HSE06 gives an Al atom (bonded to 4 O at 1.81 to 1.97 Å; 1.6 Å from the defect's centre; 2.0 Å into the amorphous Al2O3 from the interface) at an O vacancy (charge 0; 0.3 Å into the amorphous Al2O3 from the interface) in a stack of amorphous ZrO2 on amorphous Al2O3 (remark: one small model of the interface) a q_IAO(Al) in the ground state of 0.90 e.
r²SCAN+rVV10 gives Mo(NMe2)4 adsorbed on α-cristobalite SiO2(101) with 4.9 single silanols per nm² (coverage 0.61 per nm², intact) a min. d(H···N), H-bond with surface O-H as the donor of 1.62 Å, a largest Δr(Mo–N) upon adsorption of 0.052 Å and a largest Δr(C–N) upon adsorption of 0.017 Å.
HSE06 ΔSCF on r²SCAN geometries gives an In atom (with a share of the trapped electrons; neighbours O at 2.14, 2.18, 2.22 and 2.47 Å; nearest metal In at 2.93 Å; 1.75 Å from the defect) at an O vacancy (charge 0; the missing O was bonded to 2 In and 1 Zn; nearest metals In at 1.6 Å, In at 1.7 Å, Zn at 2.2 Å, Ga at 3.2 Å and Zn at 3.3 Å) in low-density amorphous structure of InGaZnO₄ at 5.24 grams per cubic centimetre (remark: not checked against measurements; a learned potential made the glass) an indium 3d core-level binding energy minus its mean value in the film without defects of -0.33 eV.
optB88-vdW//r²SCAN+rVV10 gives the reaction O-H* + HfCl4 → O-HfCl3* + HCl at a full inhibitor layer of butylphosphonic acid (bound by BuPO3H2 + OH* → PC4H10O3* + H2O; 3.3 per nm²) on a-HfO₂ with an OH site density of 6.7 sites/nm² (1.19 nm² cell) (remark: not checked against measurements; one patch of a glass that a learned potential made; the top may be a constrained point on the way into the layer) an energy of the transition state with respect to the separated reactants of -0.37 eV, an ETS − EIS, with the adsorbed state as initial state (IS) of 0.89 eV and a ΔETS = ETS(with inhibitor) − ETS(without inhibitor), best site on each surface of 1.12 eV.